DFT results

When a Mg substitutional on Li (Mg(Li)) in cubic PtLi2H6 (space group Fm-3m) is calculated with r2SCAN with HSE06 band edges, the (+/0) donor level above the valence band is 3.86 eV and the donor ionization energy (+/0) is 0.03 eV.
We ran r2SCAN on a dilute V dopant in AlCr2C MAX phase (remark: it replaces Cr) and found that its enthalpy of dissolution per solute atom at saturation is 0.43 eV, its relaxation volume ΔV_rel is 1.3 Å³ per solute atom and its impurity moment μ_imp is 0.3 μ_B.
When migration of the Ni interstitial in monoclinic ZrO2 (q=+2) is calculated with RPA+ on HSE06's orbitals (remark: At the highest saddle the closed shell isn't the lowest electronic state; If the spin changes on the way, to 2 unpaired electrons, the barrier in r2SCAN could be as low as 3.06 eV; If the spin changes on the way, to 2 unpaired electrons, the barrier in HSE06 could be as low as 2.79 eV; this method missed its lab check), the migration energy within the (1 0 0) plane is 3.80 eV.
We ran r2SCAN on monoclinic CdMg5S6 (131) (space group C2/m) (top layer CdMg5S6, then CdMg5S6) and found that its depth of empty surface states below the conduction band minimum is 0.17 eV and its directionally averaged tensile surface stress is 1.7 N/m.
When the (001) surface of Nb7Mo (space group P4/mmm) (ending in Nb over Nb, Nb, Nb and Nb and, on the other side, ending in Nb over Mo) is calculated with r2SCAN, the average surface energy is 2.54 J/m² and the mean surface stress (fxx + fyy)/2 (tension positive) is 0.9 N/m.
When orthorhombic AuLiS (111) (space group Fddd) (top layer half a layer of Au, then Li) is calculated with r2SCAN, the energy of filled surface states above the top of the valence band is 0.13 eV, the depth of empty surface states below the conduction band minimum is 0.28 eV and the directionally averaged tensile surface stress is -0.3 N/m.
We ran HSE06 on cubic Cs3CoN6O12 (100) (space group Fm-3) (top layer half a layer of Cs, then 2 O, from the bulk band edges) and found that its electron affinity is 2.02 eV.
We ran HSE06 on a learned potential's paths on Ba diffusion via vacancies in witherite (BaCO3) (space group Pnma) (ion charge: 2, path: the easiest) and found that its diffusion energy barrier is 1.01 eV.
We ran r2SCAN on the (110) surface of KDy(CO3)2 (space group C2/c) (ending in O over K) (remark: 4f levels left out) and found that its calculated surface band gap is 4.31 eV.
We ran r2SCAN with HSE06 band edges on NaYRuH6 (space group F-43m) and found that its p-type doping limit above the VBM is 2.81 eV and its n-type doping limit below the CBM is -0.10 eV.
When Al on Mg's site in Mg2CdZnO4 (space group I-42m) is calculated with r2SCAN with HSE06 band edges (remark: further charges may be stable), the (+/0) donor level above the valence band is 2.92 eV and the donor ionization energy (+/0) is 0.07 eV.
We ran RPA+ on HSE06's orbitals on Cu migration by the interstitial mechanism in SiO2 (α-quartz, charge +1) (remark: this method missed its lab check) and found that its migration energy Em parallel to [0 0 1] is 0.04 eV.
We ran HSE06 on P migration by the vacancy mechanism in CdTe (space group F-43m) (zinc-blende, on Te's site, paired with a vacancy of Te, charge +1) and found that its barrier to long-range migration in three dimensions is 1.92 eV and its highest solute-jump saddle-point energy Esp is 1.92 eV.
When rhombohedral Ba3InB3O9 (10-11) (space group R-3) (top layer half a layer of InO2, then 2 O, from the bulk band edges) is calculated with HSE06, the valence band maximum below the vacuum level is 7.03 eV.
We ran r2SCAN on triclinic CaGe2O5 (010) (top layer O, then CaGeO, from the bulk band edges) and found that its electron affinity is 3.50 eV.
When a vanadium substitutional on Mg in orthorhombic Mg4Te3S (space group Pmn21) (crystallographic site 2a located at 0, 0.83, 0.45) is calculated with HSE06, the (+/0) donor level above the valence band is 1.17 eV, the donor ionization energy (+/0) is 2.17 eV, the acceptor ionization energy (0/−) is 3.20 eV and the (0/−) acceptor level below the conduction band is 0.14 eV.
We ran r2SCAN+rVV10 with HSE06 band edges on Fe on Hf's site in Hf3ZrS8 (space group R-3m) (in the growth that favours it most) and found that its energy of defect formation with the Fermi level at the gap centre is 1.49 eV.
We ran r2SCAN with HSE06 band edges on an Ag monovacancy (V(Ag)) in triclinic AgBi3O10P2 (space group P1) (remark: further charges may be stable) and found that its number of singly occupied orbitals in the 0 charge state is 1 and its number of singly occupied orbitals in the -1 charge state is 0.00.
When Al2Se3 (space group P3m1) is calculated with r2SCAN+rVV10, the shortest Al–Se distance is 2.33 Å.
We ran r2SCAN with HSE06 band edges on a Nb substitutional on Ti (Nb(Ti)) in monoclinic Ti2ZrPb3O9 (space group Cm) (crystallographic site 2a located at 0.31, 0, 0.82) (remark: further charges may be stable) and found that its number of singly occupied orbitals in the +1 charge state is 0.00 and its number of singly occupied orbitals in the 0 charge state is 1.
We ran HSE06 on the H-vacancy pair (H(i)–V(O)) in monoclinic ZnGaInO4 (space group P2/m) (ordered alloy) (remark: v_O–H_i(+3) may not be converged; shallow levels aren't counted) and found that its highest stable charge state q_max is 3 e.
We ran r2SCAN+rVV10 on tetragonal AgKSe (001) (space group P4/nmm) (top layer K, then Se) and found that its directionally averaged tensile surface stress is 0.3 N/m.
We ran r2SCAN on orthorhombic InSbS4 (101) (space group Imma) (top layer half a layer of Sb, then 3 S) and found that its directionally averaged tensile surface stress is 0.3 N/m.
When orthorhombic Al6Fe5Mn (132) (space group Cmmm) (top layer Al6Fe5Mn, then Al6Fe5Mn) is calculated with r2SCAN, the workfunction is 4.70 eV.